Q: What does optB88-vdW//rev-vdW-DF2 give for adsorbed cyclic CH2CH2CH2CH2CH2 on the CoSi(100) surface exposing both Co and Si (remark: the same calculation in rev-vdW-DF2 missed its lab check)?
A: The adsorbate binding energy (negative = attractive) is -0.70 eV and the ΔE_form (ref. CH4(g) and H2(g)) is 2.77 eV.

Q: What does RPBE-D3//r²SCAN+rVV10 give for CrO2Cl2 adsorbed on hydroxylated α-Al2O3(0001), with 15.3 bridging OH per nm² (coverage 0.73 per nm², intact) (remark: not checked against measurements; the gap nearly closes, so it's sensitive to the cell and method)?
A: The electronic adsorption energy ΔE_ads, exothermic negative is -0.62 eV.

Q: What does RPBE-D3//r²SCAN+rVV10 give for HI adsorbed on the hydroxylated monoclinic ZrO2 (-111) surface (4.5 bridging OH/nm²) (coverage 0.75 per nm², intact) (remark: not checked against measurements; at best metastable, as a reacted form is lower in r2SCAN+rVV10)?
A: The electronic adsorption energy ΔE_ads, exothermic negative is -0.38 eV.

Q: What does RPBE//rev-vdW-DF2 give for RuOF2* on Ru(0001) (remark: the same calculation in rev-vdW-DF2 missed its lab check; some starts fell apart, so it may be short-lived)?
A: The adsorbate binding energy (negative = attractive) is -2.91 eV and the ΔE_form (ref. Ru(s), HF(g), H2O(g), H2(g)) is 0.99 eV.

Task: estimate the r²SCAN+rVV10 result for H2 adsorbed on bare bixbyite In2O3(111) (coverage 0.56 per nm², intact).
Answer: electronic adsorption energy ΔE_ads, exothermic negative -0.14 eV

Q: What does RPBE//rev-vdW-DF2 give for CH4 adsorbed on Al-terminated Al3Ta(110) (remark: the same calculation in rev-vdW-DF2 missed its lab check)?
A: The adsorbate binding energy (negative = attractive) is 0.05 eV.

Q: What does rev-vdW-DF2 give for Al(CH3)3 adsorbed on the (100) facet of RuAl with Al as the terminating layer (remark: this method missed its lab check)?
A: The adsorbate binding energy (negative = attractive) is -1.49 eV and the reaction energy of formation from solid aluminum, gaseous CH4 and gaseous H2 is 0.52 eV.

Q: What does optB88-vdW//rev-vdW-DF2 give for H2O adsorbed on the (110) facet of Al3Ti with Al as the terminating layer (remark: the same calculation in rev-vdW-DF2 missed its lab check)?
A: The adsorbate binding energy (negative = attractive) is -0.51 eV.